r2SCAN run on wurtzite GaN with La on 16.7% of the cation sites, (0001) film at +3% biaxial strain, one quasi-random Ga40La8N48 cell (remark: the same calculation in r2SCAN+rVV10 missed its lab check) finished: ordinary component of the high-frequency dielectric tensor, E ⊥ c = 6.43, ε_∞,∥ = 6.30
LDA run on wurtzite ZnO with 8.33% Ca on the cation sublattice, (0001) layer biaxially strained by 0%, one Zn₄₄Ca₄O₄₈ quasirandom cell, no configurational averaging (remark: the same calculation in r2SCAN+rVV10 missed its lab check) finished: ordinary component of the high-frequency dielectric tensor, E ⊥ c = 4.72, ε_∞,∥ = 4.80
PBEsol run on wurtzite Al0.75Sc0.25N with Zn on 2.08% of the cation sites and Hf on 2.08% of the cation sites, stress-free, one quasi-random Al34Sc12HfZnN48 cell (remark: the same calculation in r2SCAN+rVV10 missed its lab check) finished: ordinary component of the high-frequency dielectric tensor, E ⊥ c = 5.31, ε_∞,∥ = 5.59
r2SCAN+rVV10 run on wurtzite AlN with Zn on 12.5% of the cation sites and Hf on 12.5% of the cation sites, stress-free, one quasi-random Al36Zn6Hf6N48 cell (remark: this method missed its lab check) finished: ordinary component of the high-frequency dielectric tensor, E ⊥ c = 4.83, ε_∞,∥ = 5.10
r2SCAN+rVV10 run on Ca/O co-substituted wurtzite Al₀.₆₇Sc₀.₃₃N (8.33% of cation sites Ca, 8.33% of anion sites O), stress-free, Al₂₈Sc₁₆Ca₄N₄₄O₄ SQS supercell, one configuration (remark: this method missed its lab check) finished: ordinary component of the high-frequency dielectric tensor, E ⊥ c = 4.94, ε_∞,∥ = 5.09
r2SCAN+rVV10 run on wurtzite AlN with Mg on 6.25% of the cation sites and W on 2.08% of the cation sites, stress-free, one quasi-random Al44Mg3WN48 cell (remark: this method missed its lab check) finished: ordinary component of the high-frequency dielectric tensor, E ⊥ c = 4.35, ε_∞,∥ = 4.62
r2SCAN run on wurtzite AlN with Sb on 25% of the cation sites, stress-free, one quasi-random Al36Sb12N48 cell (remark: the same calculation in r2SCAN+rVV10 missed its lab check) finished: ordinary component of the high-frequency dielectric tensor, E ⊥ c = 6.88, ε_∞,∥ = 7.50
r2SCAN+rVV10 run on wurtzite AlN alloyed with Zn and Zr at 16.7% and 16.7% of the cation sites, respectively, (0001) layer biaxially strained by +3%, one Al₃₂Zn₈Zr₈N₄₈ quasirandom cell, no configurational averaging (remark: this method missed its lab check) finished: ordinary component of the high-frequency dielectric tensor, E ⊥ c = 5.30, ε_∞,∥ = 5.49